Computed values

WTaAs3 (space group C2/m), (100) surface, 5.5 Å film | HSE12s | workfunction 5.05 eV
Sr2ZnPAs, (100) thin film, approximately 14 Å thick, indexed in the ordered unit cell, with Sb on the outermost P sites | hybrid DFT (HSE06) (remark: doubtful: this k-mesh is coarse for a metal) | workfunction 3.29 eV
Ra2SrPtO6 (space group Fm-3m), (110)-oriented surface, 6.1 Å thick layer | mBEEF | workfunction 4.18 eV
Ti2ZnAl3 (space group Cmmm), (100) surface, 3.8 Å film | DFT (r2SCAN) | workfunction 4.17 eV